crystal & space group & case & method & remark & result \\
\hline
W$_2$C & P$\bar{3}$1m & Cd solute, chemical potentials bounded by the elemental phases or spontaneous vacancy formation, competing compounds not considered & RPBE on r2SCAN geometries & not checked against measurements & equilibrium activation energy for diffusion by the interstitial mechanism, relative to its most stable site (W-rich limit) 5.83 eV; equilibrium activation energy for diffusion by the interstitial mechanism, relative to its most stable site (C-rich limit) 5.88 eV \\
VN & P$\bar{6}$m2 & Si solute, chemical potentials bounded by the elemental phases or spontaneous vacancy formation, competing compounds not considered & optB86b-vdW on r2SCAN geometries & not checked against measurements & equilibrium activation energy for diffusion by the interstitial mechanism, relative to its most stable site (V-rich limit) 6.63 eV; equilibrium activation energy for diffusion by the interstitial mechanism, relative to its most stable site (N-rich limit) 9.37 eV \\
Nb$_2$N & P$\bar{3}$1m & Pt solute, chemical potentials bounded by the elemental phases or spontaneous vacancy formation, competing compounds not considered & DFT-r2SCAN & not checked against measurements; a lower, disordered structure isn't counted; this route is in doubt & equilibrium activation energy for diffusion by the interstitial mechanism, relative to its most stable site (Nb-rich limit) 4.03 eV; equilibrium activation energy for diffusion by the interstitial mechanism, relative to its most stable site (N-rich limit) 5.61 eV \\
NbSi$_2$ & P6$_2$22 & Cu solute, chemical potentials bounded by the elemental phases or spontaneous vacancy formation, competing compounds not considered & optB86b-vdW on r2SCAN geometries & not checked against measurements & equilibrium activation energy for diffusion by the interstitial mechanism, relative to its most stable site (Nb-rich limit) 3.28 eV; equilibrium activation energy for diffusion by the interstitial mechanism, relative to its most stable site (Si-rich limit) 2.48 eV \\